Simulation summary

Crystal; Space group; System; Functional; Remark; Result
monoclinic copper(II) fluoride; #14; (001) surface, 11.7 Å film; DFT-r2SCAN; doubtful: it includes the strain energy of another functional's geometry; surface energy γ 0.79 J m⁻²
HfO6Sr2Ti; #87; Bi_Ti center, 1 in 4; DFT-PBEsol; doubtful; "total spin moment per cell 0.108 μB; maximum site-projected spin moment 0.024 μB"
MoCoSi; F-43m; -; DFT-PBEsol; -; cell length a 5.487 Å
GeSi3Ti4; #69; Sc_Ti center (site 2 of 2), 1 in 16; DFT-r2SCAN; -; "cell length a 7.344 Å; b-axis length 7.596 Å; c-axis length 8.592 Å; average of the 12 shortest interatomic distances from the doping site 2.836 Å; volumetric strain based on volume per atom 1.244 %"